compound  symmetry  functional  result
ordered PbHf0.5Ti0.5O3  I4mm  r2SCAN shifted to the HSE06 gap + spin-orbit coupling  refractive index perpendicular to the c axis at 589 nm 2.53; n_c(589 nm) 2.51
TlIn4Cl5  I4/m  r2SCAN+rVV10  hole effective mass in the ab plane 0.41 m₀; effective mass of holes in the c direction 0.36 m₀